Simulation summary

## HfZrS4, sheet
LDA results
calculated band gap: 1.0 eV

## Fe3Al3Se4O4 (R3m, #160)
GGA-PBEsol results
density of states within about 0.4 eV of the Fermi level: 0.408 states/eV per atom
spin polarisation near the Fermi level: -21.27 %
largest spin moment on one atom: 2.890 μB